First-principles data

| crystal | space group | system | theory | result |
|---|---|---|---|---|
| HfZrO4 | Cmmm | Er dopant on a Hf site (Er_Hf) | DFT-HSE06 | nearest-neighbour Er–O distance, charge state +1 2.10 Å; displacement of Er from the lattice site in charge state +1 0.40 Å; nearest-neighbour Er–O distance, charge state 0 2.16 Å; displacement of Er from the lattice site in charge state 0 0.14 Å; nearest-neighbour Er–O distance, charge state -1 2.21 Å; displacement of Er from the lattice site in charge state -1 0.01 Å |
| wurtzite ZnO | P63mc | Er on Zn's site | DFT-HSE06 | nearest-neighbour Er–O distance, charge state +1 2.11 Å; displacement of Er from the lattice site in charge state +1 0.05 Å |